When CdAlSbSe (space group R3m, rhombohedral) is calculated with the study of doping limits (r²SCAN+rVV10, against HSE06's band edges), the n-type doping limit below the conduction-band bottom is -0.06 eV and the p-type doping limit above the valence-band top is 0.18 eV. When orthorhombic PrGaO₃ is calculated with the study of doping limits (r²SCAN, against HSE06's band edges), the n-type doping limit below the conduction-band bottom is 1.039 eV and the p-type doping limit above the valence-band top is 1.14 eV. When In7Te10 (space group R32) is calculated with the study of doping limits (r²SCAN+rVV10, against HSE06's band edges), the n-type doping limit below the conduction-band bottom is 0.235 eV. When hexagonal WSi₂ (space group P6₂22, hexagonal) is calculated with the study of doping limits (r²SCAN, against HSE06's band edges), the n-type doping limit below the conduction-band bottom is 0.361 eV and the p-type doping limit above the valence-band top is -2.07 eV. When ordered RuSe₀.₅S₁.₅ (space group P2₁, monoclinic) is calculated with the study of doping limits (r²SCAN, against HSE06's band edges), the n-type doping limit below the conduction-band bottom is -1.241 eV and the p-type doping limit above the valence-band top is -0.31 eV. We ran the study of doping limits (r²SCAN, against HSE06's band edges) on Cu₂MgSiSe₃S (space group Cm, monoclinic) and found that its n-type doping limit below the conduction-band bottom is 1.27 eV and its p-type doping limit above the valence-band top is 0.13 eV. When AgCuZnSnSe₄ (space group I4̄, tetragonal) is calculated with the study of doping limits (r²SCAN+rVV10, against HSE06's band edges), the n-type doping limit below the conduction-band bottom is 0.14 eV, the p-type doping limit above the valence-band top is 0.13 eV and the lower doping limit is 0.13 eV. We ran the study of doping limits (r²SCAN+rVV10, against HSE06's band edges) on NaAlTe₂ (space group I4̄2d, tetragonal) and found that its n-type doping limit below the conduction-band bottom is 1.15 eV.